{"formula": "hexagonal AuHg", "sg": "No. 194", "case": "cell parameters taken from AuSn", "xc": "GGA-PBEsol", "mean distance to the nearest neighbour [Å]": 2.815, "mean distance from the Hg site to its 6 nearest neighbours [Å]": 2.861}
{"formula": "AgCu2Al", "sg": "P3m1", "case": "on the lattice of AgCu2Sn", "xc": "GGA-PBE", "mean distance to the nearest neighbour [Å]": 2.654, "mean distance from the Al site to its 14 nearest neighbours [Å]": 2.972}
{"formula": "trigonal In2GaSb3", "sg": "No. 156", "case": "ε_biax = +4.5% in the (10-10) plane, all other strains zero", "xc": "GGA-PBEsol", "mean distance to the nearest neighbour [Å]": 2.801, "shortest distance from Sb to its first shell of neighbours [Å]": 2.746, "longest distance from Sb to its first shell of neighbours [Å]": 2.930}
{"formula": "monoclinic ZrW2Mo", "sg": "No. 10", "case": "shear strain of +4.5% between the [001] and [010] directions", "xc": "GGA-PBE", "mean distance to the nearest neighbour [Å]": 2.737, "shortest distance from Zr to its first shell of neighbours [Å]": 2.781, "longest distance from Zr to its first shell of neighbours [Å]": 2.881}
{"formula": "rhombohedral YFO", "sg": "No. 167", "case": "cell parameters taken from YCoO3", "xc": "DFT-LDA", "mean distance to the nearest neighbour [Å]": 1.942, "mean distance from the Fe site to its 6 nearest neighbours [Å]": 1.881}
{"formula": "Fe5Co4Pd", "sg": "P4/mmm", "case": "+1% biaxial strain in the (001) plane, other dimensions held", "xc": "GGA-PBEsol", "mean distance to the nearest neighbour [Å]": 2.454, "shortest distance from Pd to its first shell of neighbours [Å]": 2.662, "longest distance from Pd to its first shell of neighbours [Å]": 2.781}
{"formula": "orthorhombic Mo2PtNi", "sg": "No. 47", "case": "cell parameters taken from Fe2PtNi", "xc": "GGA-PBEsol", "mean distance to the nearest neighbour [Å]": 2.481, "mean distance from the Mo site to its 12 nearest neighbours [Å]": 2.589}
{"formula": "monoclinic HfPtS4", "sg": "No. 10", "case": "cell parameters taken from HfPtSe4", "xc": "rev-vdW-DF2", "mean distance to the nearest neighbour [Å]": 2.476, "mean distance from the S site to its 3 nearest neighbours [Å]": 2.518}